Calculated properties

Formula	Space group	Case	Functional	Remark	Result	observed
monoclinic HfSi$_2$N$_4$	#11	-	GFN1-xTB (tight binding)	-	mean atomic volume 12.8 Å3/atom	-
tetragonal Al$_2$Co$_2$Ti	#107	(110) surface, 6.0 Å thick layer	revPBE	-	density of states within about 0.2 eV of the Fermi energy 0.958 states/eV per atom	-
monoclinic Ga$_2$In$_3$Sb$_5$	#5	(100) surface, 20.1 Å thick layer	PBE	-	valence band maximum below the vacuum level 4.62 eV	-
Ta$_2$PdS$_3$Se$_3$	-	substitutional phosphorus impurity at the selenium site (site 1 of 3) in a sheet, substitution level 1/9	PBE	-	unit-cell edge length a 3.317 Å; b-axis lattice constant 18.71 Å; thickness d from the bottommost to the topmost atom 3.649 Å; average nearest-neighbor distance at the 3-coordinate dopant site 2.501 Å; relative change in area per atom -0.972 %	-
rock-salt scandium mononitride	-	neutral scandium-site vacancy, 32-atom supercell, Sc-rich conditions	LDA	doubtful: it includes the strain energy of another functional's geometry	ΔE$_f$ 10.23 eV	-
trigonal Sn$_2$SiGe$_3$	#156	substitutional gallium impurity at the tin site (next to 3 Ge and 1 Si), substitution level 1/8	r2SCAN	-	substitution energy E$_{sub}$ -0.19 eV	-
rutile hafnium dioxide	-	(001) surface, 8.0 Å thick layer	PBE	-	theoretical smallest valence-to-conduction band gap at the same k-point 3.369 eV	bulk HfO2 (phase not stated): smallest direct gap 5.9 eV
orthorhombic Si$_2$SnGe	#25	substitutional indium impurity at the silicon site (next to 4 Sn), substitution level 1/12	r2SCAN	-	unit-cell edge length a 4.060 Å; b-axis lattice constant 12.48 Å; cell parameter along the c axis 5.826 Å; average nearest-neighbor distance at the 4-coordinate dopant site 2.734 Å; lattice volume change on a per-atom basis 1.969 %	-
orthorhombic GaInAsP	#26	-	PBE	-	theoretical band gap E$_g$ 0.30 eV	-
orthorhombic NiPdSi$_2$	#31	-	PBE	-	mean atomic volume 13.7 Å3/atom	-
tetragonal GaFeMo	#107	-	PBEsol	doubtful	density of states within about 0.2 eV of the Fermi energy 0.726 states/eV per atom; Fermi velocity averaged over the Fermi surface 3.027 10⁵ m/s	-
orthorhombic CGeSi$_4$	#44	(010) surface, 7.2 Å thick layer	PBEsol	-	⟨d$_{NN}$⟩ 2.124 Å; slab thickness d between the centres of the outermost atoms 6.263 Å; shortest interatomic contact 1.857 Å	-